* Ga2S2Te (I41md), Fe substituting for Ga, 1 in 16: GGA-PBEsol (remark: doubtful) calculated maximum gap around the Fermi energy 0.575 eV
* Hf15Te10Br2 (Cm), close pair: r²SCAN+rVV10 density of states N(E) averaged over approximately EF ± 0.4 eV 0.487 states/eV per atom
* orthorhombic NiRu3Zr2Si3 (Amm2): PET-OMat-S (machine-learned potential) atomic volume 15.0 Å^3/atom
* In7NiSe8 (Cm), far pair: optPBE-vdW (remark: doubtful: the moment doesn't fit the electron count, so bands are partly filled on this k-mesh) total spin moment ms of the cell 2.113 μ_B, maximum site-projected spin moment 0.627 μ_B
* Zr4VCN4 (I4mm): GGA-PBEsol magnetization M 0.03 μ_B/atom
* monoclinic SnMnSe4 (C2/m), freestanding sheet, 1L: r²SCAN+rVV10 (remark: doubtful) work function 5.89 eV
* monoclinic Cr3Nb2C2 (C2/m): r2SCAN meta-GGA formation energy per atom -0.14 eV atom⁻¹
* InSeS (P21/c), neutral H interstitial, 24-atom cell, from the pure elements: r²SCAN+D3(BJ)-ATM ΔEf 0.64 eV
* monoclinic Cu2GeO3(010) slab (Cc), t_film = 15.9 Å: r2SCAN meta-GGA (remark: doubtful: the cells may differ in a second way, such as a distortion that only some of them made, so their differences needn't come from the stated change) IP 5.50 eV
* tetragonal InNi2Zr2Sb (I-42d): HSE06 hybrid DFT (remark: doubtful) directionally averaged hole effective mass (harmonic mean) 0.580 m_e
* TaRu3IrCo3 (P-4m2), neutral Ir vacancy, 32-atom cell: r2SCAN meta-GGA average outward displacement of the defect's nearest neighbors -0.035 Å, maximum host-atom displacement 0.112 Å
* trigonal Bi3Pt2Te (P-3), Mo at the Bi position (MoBi), substituted fraction x = 1/18: r²SCAN+SOC density of states N(E) averaged over approximately EF ± 0.4 eV 0.450 states/eV per atom
* tetragonal InPd2Y2(100) slab (P4/mbm), t_film = 7.7 Å: HISS (remark: doubtful: it includes the strain energy of another functional's geometry) surface energy 1.39 J/m2
* monoclinic Mg3SeS2 (Pm): r2SCAN meta-GGA formation energy per atom -1.59 eV atom⁻¹
* Al3P2Sb (P3m1), As substituting for P (site 1 of 2), 1 in 18: GGA-PBEsol substitution energy E_sub 0.19 eV
* trigonal antimony telluride (Sb2Te3) (P-3m1), freestanding sheet, 3 layers thick: optB88-vdW cleaving energy 0.33 J/m2